Simulation summary

SCAN run on Hg2Zn2S3Te (Cm, No. 8) finished: volume = 24.4 Å³ per atom
HSE run on CoPtAl2 (P21, No. 4) finished: density of states within about 0.2 eV of the Fermi level = 0.171 states/eV per atom, spin polarisation near the Fermi level = -42.39 %, largest spin moment on one atom = 1.530 μB
HSE run on HgZnO2 (R-3m, No. 166), (10-10) in-plane biaxial strain of -0.8% (remark: doubtful: a label or description may not fit the structure that was computed) finished: volume = 13.5 Å³ per atom
LAK run on As2S2Se (R3m, No. 160), (0001) in-plane biaxial strain of +0.5% finished: mean electron mass = 0.19 electron masses
HSE run on In2GaBP4 (I-42m, No. 121), same cell size and shape as In2GaBAs4 finished: calculated smallest direct gap = 1.036 eV
GGA-PBEsol run on Rb4TeSSe4 (Cm) finished: volume = 33.0 Å³ per atom
GGA-PBEsol run on TaAu5 (P4/mmm) finished: energy of formation = -0.07 eV per atom
r²SCAN run on VW3Se6Te2 (P-6m2) (remark: doubtful: it includes the strain energy of another functional's geometry) finished: energy of formation = -0.53 eV per atom
PBEsol+DMFT run on CrTa2Se4 (C2/m, No. 12) finished: largest lasting moment of a d shell in the paramagnet = 3.768 μB, largest instantaneous moment of a d shell = 3.940 μB
MACE-MPA-0 (machine-learned potential) run on V6CrGe (Pm-3, No. 200), +2.4% [001] uniaxial strain finished: volume = 13.1 Å³ per atom
HSE run on Lu2Ni2O7 (Fd-3m, No. 227) (remark: doubtful: two programs disagree under PBEsol) finished: bulk modulus = 223 GPa
DFT-LDA run on MnZrO3 (R3c, No. 161) finished: net moment = 0.00 μB per atom